DFT results

Compound  Space group  System  experimental value  Theory  Remark  Result
ScSbSe2Te  R3m  two-dimensional (2D) nanosheet, 2 layers  -  LDA  doubtful  electron work function 3.96 eV
GaSn intermetallic  I-4m2  Al substitutional on Sn, 1 in 16  -  PET-OMAD-S (machine-learned potential)  -  substitution energy E_sub 0.33 eV
cadmium zinc oxide (CdZnO2)  P3m1  -  -  r2SCAN+D4  -  G_H 23.68 GPa; modulus of elasticity (Hill average) 66.75 GPa; elastic tensor component C11 149.4 GPa; elastic tensor component C12 98.22 GPa; elastic tensor component C13 104.1 GPa; elastic tensor component C33 208.1 GPa
NbNiSi  F-43m  Mn substituting for Nb, 1 in 8  -  r2SCAN  doubtful  mean density of states in a window of roughly ±0.4 eV centred on E_F 0.579 states/eV per atom; spin polarisation near the Fermi level 8.95 %
hafnium titanium nitride (Hf4TiN5)  R-3m  neutral Hf vacancy defect (site 2 of 2), 30-atom cell  -  PBE  -  average outward relaxation of the first-neighbor shell around the defect 0.085 Å; largest displacement of a host atom 0.158 Å
ZrRe2  P63/mmc  (10-10) surface, 4.6 Å film  -  r2SCAN  -  electron work function 3.93 eV
Sn3Bi2 intermetallic  P-3m1  (0001) slab, 14.0 Å film  -  r2SCAN+SOC  doubtful: the k-mesh, or the interpolation on it, may be too coarse  mean density of states in a window of roughly ±0.2 eV centred on E_F 0.552 states/eV per atom
lanthanum yttrium niobium oxide (La2YNbO7)  Ama2  -  -  r2SCAN  -  formation enthalpy -3.67 eV/atom
C15 HfNi2  Fd-3m  Ir substitutional on Ni, 1 in 16  -  RPBE  doubtful: it includes the strain energy of another functional's geometry  substitution energy E_sub -0.83 eV
In2TeSe (110)  P4/mmm  12.2 Å film  -  AM05  -  mean density of states in a window of roughly ±0.2 eV centred on E_F 0.416 states/eV per atom
magnesium cadmium zinc selenide (MgCdZn3Se5)  Imm2  neutral Cd-on-Zn antisite (site 2 of 3), 30-atom cell  -  r2SCAN  -  average outward relaxation of the first-neighbor shell around the defect 0.160 Å; largest displacement of a host atom 0.172 Å
Cd5S2SeTe2 (11-20)  R3m  8.7 Å film  -  PET-MAD-S 1.6 (machine-learned potential)  -  surface formation energy 0.28 J/m^2
CdO  Fm-3m  -  optical gap 2.1 eV (mostly optical values, may exceed electronic gap)  r2SCAN+D4  doubtful: so small a gap may close between the k-points  theoretical band-gap energy 0.06 eV
Hg2Zn4Se3Te3  P3m1  Sb substitutional on Te (site 2 of 3), 1 in 9  -  PBE  doubtful: it includes the strain energy of another functional's geometry  substitution energy E_sub 1.06 eV
FeNiB2  I-4m2  (100) surface, 5.9 Å film  -  PBE  -  net magnetic moment μ 0.34 Bohr magnetons per atom
potassium chloride (KCl)  Immm  S substitutional on Cl, under -1% of biaxial strain in the (110) plane, 1 in 16  -  r2SCAN+D3(BJ)-ATM  -  total magnetic moment per cell 1 μB; maximum atom-resolved spin moment 0.771 μB